Calculated properties

In5GaAs2P4 (Pm, No. 6) by MACE-MPA-0+D3(BJ) (machine-learned potential) → shear modulus (Hill average) 26.77 GPa, Young's modulus (Hill average) 70.99 GPa, highest zone-centre vibration of the computed cell 337.2 cm⁻¹, energy of mixing from In5GaP6 and In5GaAs6 in the Pm structure 2.980 meV/atom
Cs3Rb3Cl3IBr2 (Cmm2, No. 35), neutral vacancy on the Cl sublattice (next to 2 Br, 4 Cl, 4 Cs and 4 Rb), simulation box of 36 atoms by r2SCAN → net spin moment of the cell 1 μB, largest spin moment on one atom 0.020 μB
2H-tin disulfide (P-3m1, No. 164), Sb-on-Sn substitution, 1/9 substitution by r2SCAN (remark: doubtful) → net spin moment of the cell 0.481 μB, largest spin moment on one atom 0.077 μB
SnGeO4(010) slab (Cmmm, No. 65), 10.0-Å-thick slab by PBE → mean distance to the nearest neighbour 1.957 Å, distance between the film's outermost nuclei 9.130 Å, shortest distance between two atoms 1.871 Å
Cd2Zn2S3Se (P3m1, No. 156), neutral S-on-Se antisite, 32-atom supercell, referenced to the pure elements by vdW-DF-cx (remark: doubtful: it includes the strain energy of another functional's geometry) → defect formation energy -0.69 eV
In2Ga3As5 (F222, No. 22) by PW91 → theoretical gap between filled and empty levels 0.058 eV
cupric oxide(101) slab (P42/mmc, No. 131), 15.1-Å-thick slab by rSCAN → density of states within about 0.2 eV of the Fermi level 0.566 states/eV per atom
Hf2TiN3 (I4/mmm, No. 139), Zr-on-Hf substitution, 1/10 substitution by PBE → density of states within about 0.4 eV of the Fermi level 0.368 states/eV per atom
LaPtGe (I41md, No. 109) by PET-OMat-S (machine-learned potential) → energy of formation -1.09 eV/atom
In4GaP2Sb3 (Cm) by PET-MAD-S 1.6 (machine-learned potential) → bulk modulus 51 GPa
AgCuIn4(110) slab (Cmme, No. 67), 9.4-Å-thick slab by r²SCAN+SOC (remark: doubtful: it includes the strain energy of another functional's geometry) → surface energy 0.55 J/m2
rutile germania(110) slab, 15.7-Å-thick slab by PBE+D3(BJ) → ionization energy 7.76 eV
NbWSe4 (P-6m2, No. 187), Cr-on-Nb substitution, 1/4 substitution by r²SCAN+rVV10 → density of states within about 0.4 eV of the Fermi level 0.200 states/eV per atom, spin polarisation near the Fermi level -37.96 %, net spin moment of the cell 2.657 μB, largest spin moment on one atom 2.443 μB
In2CS(11-20) slab (R3m, No. 160), 3.8-Å-thick slab by PBE → electron affinity 4.11 eV
Hf5SiN8 (F-43m, No. 216) by SCAN → theoretical widest gap near the Fermi level 1.397 eV, theoretical gap between filled and empty levels 1.397 eV
HfZrCN (Pmn21), (100) surface, 6.4 Å film by PBE → mean distance to the nearest neighbour 2.139 Å, distance between the film's outermost nuclei 4.789 Å, shortest distance between two atoms 2.057 Å